Task: estimate the r2SCAN+rVV10 shifted to the HSE06 gap result for CsAgZnCl4 in P21/m.
Answer: b-axis refractive index at 589 nm 1.77, refractive index at 589 nm for light polarized at 42° to a 1.78 and refractive index n for 589 nm light polarised at 21° to the c axis 1.81